Calculated properties

[r²SCAN] amorphous In-Zn oxide (In:Zn = 1:2), Zn atom (bonded to 4 O; 3.30 Å from the defect) at interstitial H (charge +1; as a hydroxyl; nearest metals Zn at 2.4 Å, Zn at 2.5 Å, Zn at 2.6 Å, In at 2.7 Å and Zn at 3.0 Å) (remark: such values missed their lab check; a learned potential made the glass; the sign means little, as η is near 1): quadrupole coupling C_Q of ⁶⁷Zn = -17.3 MHz, field-gradient asymmetry η = 0.96
[r2SCAN+rVV10] amorphous SiO2 with 4.1 OH per nm², etch step (*O)2SiF(OH) + HCl(g) → (*O)2SiClF + H2O(g) (HCl replacing OH), at a site where one Si atom starts bonded to F at 1.59, O at 1.59, O at 1.61, O at 1.63 Å, 1.45 nm² cell (remark: this method missed its lab check on barriers; one patch of a glass that a learned potential made; one site of one small amorphous model; the reference surface relaxed to a lower form; the surface is metastable, as it has a lower form): activation barrier (from the adsorbed state) = 0.92 eV
[HSE06 on r2SCAN geometries] amorphous In-Ga-O with In:Ga = 3:1, O atom (bonded to 4 In; 3.43 Å from the defect) at two interstitial H from a split H2 (charge 0; as one H on metal and a hydroxyl; the metals nearest to either H are In at 1.9 Å, In at 2.4 Å, Ga at 2.4 Å, In at 2.5 Å and In at 2.9 Å) (remark: such values missed their lab check; a learned potential made the glass): quadrupole coupling C_Q of ¹⁷O = -3.22 MHz
[LAK ΔSCF on r2SCAN geometries] amorphous In-Zn-O with In:Zn = 2:1, In atom (with a share of the trapped electrons; neighbours O at 2.16, 2.16, 2.29 and 2.34 Å; nearest metal In at 3.08 Å; 2.77 Å from the defect) at interstitial H (charge -1; as a hydroxyl; nearest metals Zn at 2.3 Å, In at 2.5 Å, In at 2.7 Å, In at 2.8 Å and In at 2.9 Å) (remark: not checked against measurements; a learned potential made the glass; it may ionize in a larger cell; metals trap two of the electrons, and in HSE06 such forms are almost never as stable as charge +1; without the cell's charged background, about 0.2 eV higher per unit of positive charge): core-level In 3d binding-energy shift (relative to its element's mean in the defect-free film) = -0.21 eV
[TASK on r2SCAN geometries] In2O3 (cubic, Ia-3) with 6.25% P occupancy of the In sublattice (1.9×10²¹ cm⁻³), periodic supercell, dopant charge state q = 0, site next to 6 O, undoped r2SCAN cell parameters, site point group 2, SOC not included (remark: not checked against measurements; the host is distorted throughout the cell; the valence band edge is ill-defined): shift on doping of the lowest level into which the valence band edge splits = -0.685 eV, spectral weight of the lowest level into which the valence band edge splits = 7 %, shift on doping of the second-lowest level into which the valence band edge splits = -0.424 eV, spectral weight of the second-lowest level into which the valence band edge splits = 19 %, shift on doping of the third-lowest level into which the valence band edge splits = -0.259 eV, spectral weight of the third-lowest level into which the valence band edge splits = 11 %
[r2SCAN+rVV10] one V atom on a free-standing octahedral (1T) ZrS2 monolayer missing one S atom from the upper face and a nearest S atom from the lower face, at the first-order saddle point of the penetration path (remark: the spin state depends on the k-mesh): Hirshfeld moment of V = 2.92 μB, net spin moment = 1 μB
[a mean-field microkinetic model on optB88-vdW//rev-vdW-DF2 (worse than guessing on published processes)] thermal ALD of Co on Co(0001) from Co(CH2CHCH2)(CO)3, then H2O, doses: 10 Pa for 2 s then 100 Pa for 10 s, with 5 s purges (remark: this model missed its lab check; the model has no sink for the precursor's carbon, so any that stays limits growth; saturation is unsure, as dense layers rebuild the surface; self-limited growth, with solid C favoured): net Co growth per cycle (200 °C) = 0.45 atoms/nm²
[GGA-PBEsol] Mo3Si (trimolybdenum silicide) (Pm-3n), F randomly substituted for Mo, 6.2 defects per 100 lattice sites, i.e. 8% of the Mo sublattice (remark: many defects may have changed form on relaxing): density of states at the Fermi level = 0.52 states/(eV atom)
[rev-vdW-DF2] reaction ZrF4* + Al* → ZrF3* + AlF* on Al-terminated D023-ZrAl3(110) (remark: this method missed its lab check; the saddle is only one stage's, and another may be higher; DFT didn't follow the whole path): activation barrier from the separately adsorbed reactants = 1.27 eV
[PBEsol ΔSCF on r2SCAN+rVV10 geometries] hydroxylated (0001) surface of α-Al2O3 with OH coverages of 5.1 nm⁻² (terminal) and 5.1 nm⁻² (bridging), C atom (bonded to H and 2 C; one of 5 alike) of intact adsorbed aniline, at a coverage of 0.73/nm² (remark: at best metastable, as a reacted form is lower; a bond of the surface opens): core-level C 1s binding energy (from the vacuum level of the adsorbate-free surface, calibrated to one measured line) = 291.20 eV
[rev-vdW-DF2] hydroxylated rutile SnO2(110), with 4.7 terminal OH and 4.7 bridging OH per nm², ordered monolayer of the aminosilane C16H37NSi (O-H* + R-SiMe2(NMe2) → O-SiMe2R* + HNMe2, R = dodecyl), packing density 2.33 molecules/nm², 1 per supercell (remark: this kind of calculation missed its lab check; sensitive to the slab's thickness): monolayer thickness (from the uncoated surface's top atom to the molecules', not counting H) = 9.2 Å
[r2SCAN+rVV10] Si(100)-2×1 with the dangling bond of every dimer atom saturated by one H, etch step (*Si)2(*SiH)SnH + H(g) → (*Si)2SnH2 + *SiH• (H• breaking the Sn-Si dimer bond, from the Sn side; Sn in place of the reacting Si atom), 1.18 nm² supercell (remark: this method missed its lab check on barriers; for an etchant aimed at that atom, though a free one may go elsewhere; no saddle was found; semilocal DFT tends to lower or remove radicals' barriers): activation barrier (from the start of the path) = 0.00 eV